We ran LAK on r2SCAN geometries on an O atom (bonded to 1 In, 1 Ga and 1 Zn; 3.65 Å from the defect) at an O vacancy holding one H (charge -1; as H on metal; the missing O was bonded to 2 In, 1 Ga and 1 Zn; nearest metals Zn at 1.6 Å, Ga at 2.2 Å, In at 2.4 Å, Ga at 3.1 Å and In at 3.3 Å) in amorphous InGaZnO4 (remark: such values missed their lab check; a learned potential made the glass; metals trap two of the electrons, and in HSE06 such forms are almost never as stable as charge +1) and found that its nuclear quadrupole coupling constant C_Q of ¹⁷O is 4.77 MHz.
We ran HSE06 at r2SCAN's lattice on a complex of Ta substituting for Hf and an interstitial N atom in monoclinic hafnium(IV) oxide (charge 0, at a 3-fold site of O, C1 symmetry) and found that its N–O bond length at the defect is 1.459 Å.
When the gas-phase dissociation Si(O)Me2 → Si(O)Me + CH3 is calculated with r2SCAN-D4//ωB97X-D3(BJ) (remark: not checked against measurements), the energy required to break the bond at T = 0 K is 3.34 eV.
When HCl adsorbate on a clean GaN(10-10) substrate (coverage 1.01 per nm², reacted: split into Cl (on Ga) and H (on N), 1 Cl-H bond opened) is calculated with HSE06-D3//r2SCAN+rVV10 (remark: not checked against measurements), the reactive adsorption energy relative to the gas-phase molecule (negative = exothermic) is -3.24 eV.
We ran HSE06-D3(BJ)//r2SCAN+rVV10 on the reaction SiH3* → SiH2* + H* (decomposition of an adsorbed fragment; the group's H moves to a surface Ge atom that is bonded to its site, and its Si atom bonds to a surface Ge atom that is bonded to its site) at neighbouring atoms of two dimers in one row (Ge-SiH3 and Ge-H) on (001)-(2×1) surface of Ge, clean away from the reaction site (2.56 nm² cell) (remark: not checked against measurements; a state with two lone dangling bonds may have a lower, spin-polarized form) and found that its energy of reaction is 0.09 eV.
When the reaction CH3CH2C(O)CHCHCHCH* + O* → CH3CH2C(O)CHCHCHC* + OH* on Ru(0001) is calculated with harmonic transition-state theory on rev-vdW-DF2 (remark: this method missed its lab check on barriers), the base-10 logarithm of the per-site forward rate constant in s⁻¹ at 200 °C and unit coverages is -1.9, the base-10 logarithm of the per-site forward rate constant in s⁻¹ at 300 °C and unit coverages is 0.8, the base-10 logarithm of the per-site forward rate constant in s⁻¹ at 400 °C and unit coverages is 2.6 and the log10(k_rev/s⁻¹) at 300 °C, per site at unit coverages is 3.9.
When an O atom (bonded to 4 In; 2.99 Å from the defect) at an O vacancy (charge +2; the missing O was bonded to 3 In and 1 Zn; nearest metals Zn at 2.3 Å, In at 2.3 Å, In at 2.4 Å, In at 2.7 Å and Zn at 3.1 Å) in amorphous mixed oxide of indium, gallium and zinc in the atomic proportions 10:1:1 is calculated with r2SCAN (remark: not checked against measurements; a learned potential made the glass; without the cell's charged background, about 0.2 eV higher per unit of positive charge; with the core hole its sign may differ), the initial-state O 1s core-level shift (CLS) from the mean O binding energy in the defect-free film is -0.10 eV and the defect-induced initial-state shift in the O 1s binding energy of the same atom is 0.29 eV.
We ran r2SCAN on an In atom (bonded to 5 O; 3.64 Å from the defect) at an O vacancy (charge 0; the missing O was bonded to 4 In; nearest metals In at 1.9 Å, In at 2.1 Å, In at 2.2 Å, Ga at 3.3 Å and In at 3.6 Å) in amorphous In-Ga oxide (In:Ga = 1:2) (remark: not checked against measurements; a learned potential made the glass; with the core hole its sign may differ) and found that its initial-state In 1s core-level shift (CLS) from the mean In binding energy in the defect-free film is -0.04 eV and its defect-induced initial-state shift in the In 1s binding energy of the same atom is 0.11 eV.